Computed values

La5Si3 contact to silicon(100) / r2SCAN with HSE06 band edges / n-type SBH: 0.244 eV / p-type SBH: 0.875 eV